{"formula": "MgNa2PuTe4", "sg": "P2/m", "xc": "r2SCAN+rVV10", "electron effective mass mn* (density of states) [m_e]": 7.0, "effective density of states for electrons at T = 300 K [cm^-3]": 4.7e+20, "spacing of the two lowest conduction bands in the spin channel of the CBM [eV]": 0.02, "effective hole mass [m_e]": 2.0, "density-of-states mass md* for holes [m_e]": 3.4, "effective density of states in the valence band at 300 K [cm^-3]": 1.6e+20}
{"formula": "Na2ScReO6", "sg": "R-3", "xc": "r2SCAN meta-GGA", "electron effective mass mn* (density of states) [m_e]": 2.7, "effective density of states for electrons at T = 300 K [cm^-3]": 1.1e+20, "spacing of the two lowest CBs [eV]": 0.00, "effective hole mass [m_e]": 4.5, "density-of-states mass md* for holes [m_e]": 18, "effective density of states in the valence band at 300 K [cm^-3]": 2e+21}
{"formula": "NaO5PTi", "sg": "P21/c", "xc": "r2SCAN meta-GGA", "electron effective mass mn* (density of states) [m_e]": 9.4, "effective density of states for electrons at T = 300 K [cm^-3]": 7.2e+20, "spacing of the two lowest CBs [eV]": 0.00, "effective hole mass [m_e]": 4.7, "density-of-states mass md* for holes [m_e]": 11, "effective density of states in the valence band at 300 K [cm^-3]": 9e+20}
{"formula": "C6CdFeFr2N6", "sg": "Fm-3m", "xc": "r2SCAN meta-GGA", "electron effective mass mn* (density of states) [m_e]": 0.58, "effective density of states for electrons at T = 300 K [cm^-3]": 1.1e+19, "spacing of the two lowest CBs [eV]": 0.13, "effective hole mass [m_e]": 4.8, "density-of-states mass md* for holes [m_e]": 15, "effective density of states in the valence band at 300 K [cm^-3]": 1.5e+21}
{"formula": "AgGa5Se8", "sg": "C2", "xc": "r2SCAN meta-GGA", "electron effective mass mn* (density of states) [m_e]": 0.18, "effective density of states for electrons at T = 300 K [cm^-3]": 1.9e+18, "spacing of the two lowest CBs [eV]": 1.04, "effective hole mass [m_e]": 0.93, "density-of-states mass md* for holes [m_e]": 1.0, "effective density of states in the valence band at 300 K [cm^-3]": 2.7e+19}
{"formula": "Rb3Cm(PO4)2", "sg": "P-3m1", "xc": "r2SCAN meta-GGA", "electron effective mass mn* (density of states) [m_e]": 23, "effective density of states for electrons at T = 300 K [cm^-3]": 2.7e+21, "spacing of the two lowest conduction bands in the spin channel of the CBM [eV]": 0.21, "effective hole mass [m_e]": 9.9, "density-of-states mass md* for holes [m_e]": 6.9, "effective density of states in the valence band at 300 K [cm^-3]": 4.5e+20}
{"formula": "O6PbUZr", "sg": "P-31c", "xc": "r2SCAN meta-GGA", "electron effective mass mn* (density of states) [m_e]": 20, "effective density of states for electrons at T = 300 K [cm^-3]": 2.2e+21, "spacing of the two lowest CBs [eV]": 0.00, "effective hole mass [m_e]": 1.3, "density-of-states mass md* for holes [m_e]": 1.5, "effective density of states in the valence band at 300 K [cm^-3]": 4.4e+19}
{"formula": "MgMn2S4", "sg": "I41/amd", "xc": "r2SCAN meta-GGA", "electron effective mass mn* (density of states) [m_e]": 0.92, "effective density of states for electrons at T = 300 K [cm^-3]": 2.2e+19, "spacing of the two lowest conduction bands in the spin channel of the CBM [eV]": 0.12, "effective hole mass [m_e]": 0.97, "density-of-states mass md* for holes [m_e]": 2.1, "effective density of states in the valence band at 300 K [cm^-3]": 7.6e+19}
{"formula": "Rb2AgMg2F7", "sg": "I4/mmm", "xc": "r2SCAN meta-GGA", "electron effective mass mn* (density of states) [m_e]": 0.82, "effective density of states for electrons at T = 300 K [cm^-3]": 1.9e+19, "spacing of the two lowest CBs [eV]": 2.48, "effective hole mass [m_e]": 4.1, "density-of-states mass md* for holes [m_e]": 7.4, "effective density of states in the valence band at 300 K [cm^-3]": 5e+20}
{"formula": "argyrodite-type Ag7AsS6", "xc": "r2SCAN meta-GGA", "electron effective mass mn* (density of states) [m_e]": 0.28, "effective density of states for electrons at T = 300 K [cm^-3]": 3.7e+18, "spacing of the two lowest CBs [eV]": 0.60, "effective hole mass [m_e]": 4.3, "density-of-states mass md* for holes [m_e]": 7.9, "effective density of states in the valence band at 300 K [cm^-3]": 5.6e+20}
{"formula": "Ba2MgMo4O22Se4", "sg": "P1", "xc": "r2SCAN+U", "electron effective mass mn* (density of states) [m_e]": 9.6, "effective density of states for electrons at T = 300 K [cm^-3]": 7.5e+20, "spacing of the two lowest conduction bands in the spin channel of the CBM [eV]": 0.05, "absolute energy difference between the majority- and minority-spin conduction band edges [eV]": 0.04, "density-of-states mass md* for holes [m_e]": 11, "effective density of states in the valence band at 300 K [cm^-3]": 9.7e+20}
{"formula": "cubic holmium(III) oxide", "xc": "r2SCAN meta-GGA", "electron effective mass mn* (density of states) [m_e]": 0.49, "effective density of states for electrons at T = 300 K [cm^-3]": 8.5e+18, "spacing of the two lowest CBs [eV]": 0.69, "effective hole mass [m_e]": 4.3, "density-of-states mass md* for holes [m_e]": 13, "effective density of states in the valence band at 300 K [cm^-3]": 1.1e+21}